Calculated properties

Q: What does PBEsol at r2SCAN's lattice give for the (C_Si–Cr_i) defect complex in diamond cubic Si (charge 0, Cs symmetry, local vibrational mode: the highest of 2 found about its light atoms) (remark: further local modes may be missing)?
A: The harmonic wavenumber (64-site cell, one k-point) is 705 cm-1.

Task: estimate the r2SCAN+rVV10 result for the band of the umbrella of CH3 bonded to O (2 modes per cell) at the reacting site after the step O-H* + SiPh(OMe)3 → O-SiPh(OMe)2* + MeOH on hydroxylated (101) face of α-cristobalite SiO2 with 4.9 OH nm⁻² present as single silanols (computational cell 1.6 nm² in area) (remark: such values missed their lab check in r2SCAN+rVV10; the product may have lower forms).
Answer: harmonic wavenumber (intensity-weighted mean) 1474 cm-1 and harmonic wavenumber with D in place of H 1110 cm-1